DFT results

According to r2SCAN + SOC, K3Li3MgBr8 in R-3m, No. 166 has a spin-orbit-induced spin splitting in the valence band of 0.00 meV, a coefficient α of the SOC-induced valence-band spin splitting of 0.00 eV Å, a magnitude of the conduction-band spin splitting of 0.00 meV and a CB spin-splitting coefficient α of 0.00 eV Å. At the r2SCAN + SOC level, Rb5CuO2(CO3) in Pmm2, No. 25 shows a spin-orbit-induced spin splitting in the valence band of 0.00 meV and a magnitude of the conduction-band spin splitting of 0.00 meV. According to r2SCAN + SOC, Li3Bi2ScS6 in C2/m, No. 12 has a spin-orbit-induced spin splitting in the valence band of 0.00 meV, a coefficient α of the SOC-induced valence-band spin splitting of 0.00 eV Å, a magnitude of the conduction-band spin splitting of 0.00 meV and a CB spin-splitting coefficient α of 0.00 eV Å. At the r2SCAN + SOC level, C12H30N2O14 in P-1 shows a spin-orbit-induced spin splitting in the valence band of 0.00 meV, a coefficient α of the SOC-induced valence-band spin splitting of 0.00 eV Å, a magnitude of the conduction-band spin splitting of 0.00 meV and a CB spin-splitting coefficient α of 0.00 eV Å. According to r2SCAN + SOC, orthoenstatite magnesium metasilicate has a spin-orbit-induced spin splitting in the valence band of 0.00 meV, a coefficient α of the SOC-induced valence-band spin splitting of 0.00 eV Å, a magnitude of the conduction-band spin splitting of 0.00 meV and a CB spin-splitting coefficient α of 0.00 eV Å. According to r2SCAN + SOC, Rb2Cu2SeS in Amm2 has a spin-orbit-induced spin splitting in the valence band of 0.00 meV, a coefficient α of the SOC-induced valence-band spin splitting of 0.06 eV Å and a magnitude of the conduction-band spin splitting of 0.00 meV. At the r2SCAN + SOC level, Mg2CdCl6 in C2/m, No. 12 shows a spin-orbit-induced spin splitting in the valence band of 0.00 meV, a coefficient α of the SOC-induced valence-band spin splitting of 0.00 eV Å, a magnitude of the conduction-band spin splitting of 0.00 meV and a CB spin-splitting coefficient α of 0.00 eV Å. According to r2SCAN + SOC, KI2 in C2/m, No. 12 has a spin-orbit-induced spin splitting in the valence band of 0.00 meV, a coefficient α of the SOC-induced valence-band spin splitting of 0.00 eV Å, a magnitude of the conduction-band spin splitting of 0.00 meV and a CB spin-splitting coefficient α of 0.00 eV Å. At the r2SCAN + SOC level, Rb3LuSb2O6 in P-3m1 shows a spin-orbit-induced spin splitting in the valence band of 0.00 meV, a coefficient α of the SOC-induced valence-band spin splitting of 0.00 eV Å, a magnitude of the conduction-band spin splitting of 0.00 meV and a CB spin-splitting coefficient α of 0.00 eV Å. At the r2SCAN + SOC level, Ag4ZrS4 in I-42m, No. 121 shows a spin-orbit-induced spin splitting in the valence band of 9 meV and a magnitude of the conduction-band spin splitting of 0.00 meV. At the r2SCAN + SOC level, CsCeAgSe3 in P21/m shows a spin-orbit-induced spin splitting in the valence band of 0.00 meV, a coefficient α of the SOC-induced valence-band spin splitting of 0.00 eV Å, a magnitude of the conduction-band spin splitting of 0.00 meV and a CB spin-splitting coefficient α of 0.00 eV Å. At the r2SCAN + SOC level, CaLa2S4 in I-42d shows a spin-orbit-induced spin splitting in the valence band of 0.00 meV and a magnitude of the conduction-band spin splitting of 0.00 meV. At the r2SCAN + SOC level, C13H10N4O4 in P-1 shows a spin-orbit-induced spin splitting in the valence band of 0.00 meV, a coefficient α of the SOC-induced valence-band spin splitting of 0.00 eV Å, a magnitude of the conduction-band spin splitting of 0.00 meV and a CB spin-splitting coefficient α of 0.00 eV Å. At the r2SCAN + SOC level, LaMgB3O7 in Cmme shows a spin-orbit-induced spin splitting in the valence band of 0.00 meV, a coefficient α of the SOC-induced valence-band spin splitting of 0.00 eV Å, a magnitude of the conduction-band spin splitting of 0.00 meV and a CB spin-splitting coefficient α of 0.00 eV Å. At the r2SCAN + SOC level, RbLiSrCl4 in P21/m, No. 11 shows a spin-orbit-induced spin splitting in the valence band of 0.00 meV, a coefficient α of the SOC-induced valence-band spin splitting of 0.00 eV Å, a magnitude of the conduction-band spin splitting of 0.00 meV and a CB spin-splitting coefficient α of 0.00 eV Å. At the r2SCAN + SOC level, AgCuIn2Sn2S8 in Imm2, No. 44 shows a spin-orbit-induced spin splitting in the valence band of 9 meV and a magnitude of the conduction-band spin splitting of 0.00 meV.